First-principles data

C7H7BBr2O4 in P-1 by r²SCAN+rVV10 => energy spacing of the two uppermost valence bands 0.30 eV
Na4HgAs2 in R-3m by r²SCAN+rVV10 => energy spacing of the two uppermost valence bands 0.00 eV
Ca<sub>3</sub>LaSb<sub>3</sub> in P2<sub>1</sub>3 by r²SCAN+rVV10 => energy spacing of the two uppermost valence bands 0.00 eV
PbUV2O9 in P21/c by DFT (r2SCAN) => energy spacing of the two uppermost valence bands 0.00 eV
Fr<sub>2</sub>HgTe<sub>2</sub> in C2/m by r²SCAN+rVV10 => energy spacing of the two uppermost valence bands 0.00 eV
C<sub>12</sub>H<sub>20</sub>N<sub>6</sub>O<sub>8</sub>S<sub>2</sub>Zn in C2/m by r²SCAN+rVV10 => energy spacing of the two uppermost valence bands 0.03 eV
La4Zr3O12 in P-1 by DFT (r2SCAN) => energy spacing of the two uppermost valence bands 0.01 eV
Ba<sub>8</sub>As<sub>4</sub>Br<sub>3</sub>Cl in R-3m by r²SCAN+rVV10 => energy spacing of the two uppermost valence bands 0.00 eV
TlNb<sub>2</sub>PS<sub>10</sub> in Pc by r²SCAN+rVV10 => energy spacing of the two uppermost valence bands 0.00 eV
CsRb2Cl3 in P-3m1 by r²SCAN+rVV10 => energy spacing of the two uppermost valence bands 0.00 eV
CsRb<sub>2</sub>AgS<sub>2</sub> in Pnnm by r²SCAN+rVV10 => energy spacing of the two uppermost valence bands 0.00 eV
Cs<sub>4</sub>Br<sub>3</sub>Cl in Cmmm by r²SCAN+rVV10 => energy spacing of the two uppermost valence bands 0.00 eV
K<sub>2</sub>BaCdBr<sub>6</sub> in R3 by r²SCAN+rVV10 => energy spacing of the two uppermost valence bands 0.00 eV
Cs<sub>2</sub>AgCaBr<sub>5</sub> in Cmc2<sub>1</sub> by r²SCAN+rVV10 => energy spacing of the two uppermost valence bands 0.00 eV
C<sub>7</sub>H<sub>4</sub>Cl<sub>2</sub>N<sub>4</sub> in P2<sub>1</sub>/c by r²SCAN+rVV10 => energy spacing of the two uppermost valence bands 0.00 eV
SrMg2Ga2N4 in Cm by DFT (r2SCAN) => energy spacing of the two uppermost valence bands 0.01 eV
RaMg<sub>2</sub>(AsO<sub>4</sub>)<sub>2</sub> in R-3 by DFT (r2SCAN) => energy spacing of the two uppermost valence bands 0.00 eV
SrAl<sub>2</sub>O<sub>4</sub> in C2 by DFT (r2SCAN) => energy spacing of the two uppermost valence bands 0.02 eV
Tl3Nd2DyTe6 in C2/m by r²SCAN+rVV10 => energy spacing of the two uppermost valence bands 0.90 eV
C7H8AgN3O4 in P-1 by r²SCAN+rVV10 => energy spacing of the two uppermost valence bands 0.11 eV
Na<sub>2</sub>Tb<sub>2</sub>ZrSe<sub>6</sub> in C2/m by r²SCAN+rVV10 => energy spacing of the two uppermost valence bands 0.00 eV
La<sub>3</sub>Cu<sub>3</sub>Sb<sub>4</sub> in I-43d by DFT (r2SCAN) => energy spacing of the two uppermost valence bands 0.00 eV
RbInCl2F2 in P4/mmm by r²SCAN+rVV10 => energy spacing of the two uppermost valence bands 0.25 eV
Cs<sub>3</sub>Bi<sub>7</sub>Se<sub>12</sub> in Cm by r²SCAN+rVV10 => energy spacing of the two uppermost valence bands 0.42 eV
C<sub>15</sub>H<sub>19</sub>NO<sub>4</sub>S in P2<sub>1</sub> by r²SCAN+rVV10 => energy spacing of the two uppermost valence bands 0.18 eV
SrCeAsP in R3m by r²SCAN+rVV10 => energy spacing of the two uppermost valence bands 0.00 eV
KLuSiS4 in P21 by DFT (r2SCAN) => energy spacing of the two uppermost valence bands 0.01 eV
C<sub>4</sub>H<sub>10</sub>N<sub>8</sub>O<sub>6</sub> in P-1 by r²SCAN+rVV10 => energy spacing of the two uppermost valence bands 0.10 eV
Pb2OBrF in Cmme by DFT (r2SCAN) => energy spacing of the two uppermost valence bands 0.00 eV
Cs<sub>2</sub>(UO<sub>2</sub>)<sub>2</sub>(SeO<sub>4</sub>)<sub>3</sub> in P-42<sub>1</sub>m by DFT (r2SCAN) => energy spacing of the two uppermost valence bands 0.00 eV
Ag<sub>8</sub>SeCl<sub>6</sub> in R-3 by DFT (r2SCAN) => energy spacing of the two uppermost valence bands 0.07 eV
Cs<sub>2</sub>CaThTe<sub>4</sub> in P2/m by r²SCAN+rVV10 => energy spacing of the two uppermost valence bands 0.01 eV